{"compound": "dangling bond of As3≡Ga• type near the In₀.₅Ga₀.₅As(110)/Al₂O₃ interface", "system": "1.2 Å into the In0.5Ga0.5As from interface 1, the upper (110) face of In0.5Ga0.5As against Al2O3, total charge 0, reaction: Ga• + H2 → Ga-H + H", "method": "r²SCAN + harmonic transition-state theory", "remark": "one path at one site in one model; the released atom ends up bonded, not free; only H's modes are counted; no tunnelling; not checked against measurements", "kinetic isotope effect on the forward rate, hydrogen over deuterium (at 125 °C)": 4.4, "kinetic isotope effect on the forward rate, hydrogen over deuterium (at 400 °C)": 2.8}
{"compound": "SiO₂/Si₀.₅Ge₀.₅(001) interface with the Si₀.₅Ge₀.₅ strained to Si", "system": "Si dangling bond (backed by two Si and one Ge, a model of the Pb1 centre) near the interface, 1.0 Å into the Si0.5Ge0.5 from interface 1, total charge 0, reaction: Si• + NH3 → Si-NH2 + H", "method": "r²SCAN + harmonic transition-state theory", "remark": "one path at one site in one model; the bonds that change differ from those named; the released atom ends up bonded, not free; only H's modes are counted; no tunnelling; not checked against measurements", "kinetic isotope effect on the forward rate, hydrogen over deuterium (at 125 °C)": 5.2, "kinetic isotope effect on the forward rate, hydrogen over deuterium (at 400 °C)": 2.7}
{"compound": "dangling bond of As3≡Ga• type near the GaAs(110)/HfO₂ interface", "system": "1.0 Å into the GaAs from interface 1, the upper (110) face of GaAs against HfO2, total charge +1, reaction: Ga-H + H in a bond of the channel → bare Ga + H2", "method": "r²SCAN + harmonic transition-state theory", "remark": "one path at one site in one model; the bonds that change differ from those named; only H's modes are counted; no tunnelling; not checked against measurements", "kinetic isotope effect on the forward rate, hydrogen over deuterium (at 125 °C)": 2.8, "kinetic isotope effect on the forward rate, hydrogen over deuterium (at 400 °C)": 2.0, "kinetic isotope effect on the reverse rate, hydrogen over deuterium (at 125 °C)": 3.8, "kinetic isotope effect on the reverse rate, hydrogen over deuterium (at 400 °C)": 2.6}